TaF$_{5}$ on (2×1) Si$_{0.5}$Ge$_{0.5}$(100) with the dimer dangling bonds saturated by hydrogen, one H per dimer atom, molecularly adsorbed at 0.82 per nm² by r²SCAN+rVV10 (remark: one random arrangement of the alloy) -> shortest bond from adsorbate Ta to surface H 2.10 Å, largest change in Ta-F bond length on adsorption 0.049 Å